Simulation summary

r2SCAN+rVV10 predicts that initially bare 4H-SiC(11-20), after adsorbing 1.9 Br per nm² (1.07 nm² cell) (remark: from a provisional projection) has an avg. ICOHP (Si–C back bonds, intact), before modification, surface Si binding 1 added Br of -8.46 eV and an average Si-C back-bond ICOHP after surface modification (unbroken bonds, surface Si with 1 added Br) of -7.21 eV.